{"formula": "TiS", "sg": "P63/mmc", "case": "Ag substituting for Ti, 1 in 18", "xc": "DFT (LDA)", "mean density of states in a window of roughly ±0.4 eV centred on E_F [states/eV per atom]": 0.686}
{"formula": "Hf3 N8 Ti1 Zr4", "sg": "Cm, #8", "case": "neutral Hf-on-Zr antisite (site 1 of 4), 48-atom cell", "xc": "DFT (LDA)", "mean density of states in a window of roughly ±0.4 eV centred on E_F [states/eV per atom]": 0.335}
{"formula": "Ni7Al3", "sg": "C2/m", "case": "neutral Al-on-Ni antisite (site 2 of 4), 30-atom cell", "xc": "DFT (LDA)", "mean density of states in a window of roughly ±0.4 eV centred on E_F [states/eV per atom]": 0.630}
{"formula": "Hf1 Mg1 Zn11", "sg": "P-1, #2", "case": "Li atom occupying a Zn lattice site (site 5 of 7), 1 in 22", "xc": "DFT-HSE06", "mean density of states in a window of roughly ±0.4 eV centred on E_F [states/eV per atom]": 0.213}
{"formula": "TaRuCu2", "sg": "I4/mmm", "xc": "DFT-PBEsol", "mean density of states in a window of roughly ±0.4 eV centred on E_F [states/eV per atom]": 0.371}
{"formula": "MoZn6", "sg": "Fm-3m", "case": "Cu substituting for Zn, 1 in 24", "xc": "DFT-r2SCAN", "mean density of states in a window of roughly ±0.4 eV centred on E_F [states/eV per atom]": 0.645}
{"formula": "Al4 C4 Rh1 Ti7", "sg": "C2/m, #12", "case": "close pair", "xc": "MS-PBEl", "mean density of states in a window of roughly ±0.4 eV centred on E_F [states/eV per atom]": 0.400}
{"formula": "Mn2 W1", "sg": "Fd-3m, #227", "case": "Ti atom occupying a Mn lattice site, 1 in 16", "xc": "optB86b-vdW", "mean density of states in a window of roughly ±0.4 eV centred on E_F [states/eV per atom]": 1.356}